Computed values

Fm-3m NaF(100) on Pnma AlO2H(100), fit 2 by r²SCAN+rVV10 → work per unit area to separate the interface into two free surfaces 0.397 J m⁻², closest atomic contact across the interface 1.62 Å, interfacial dipole shift -0.837 eV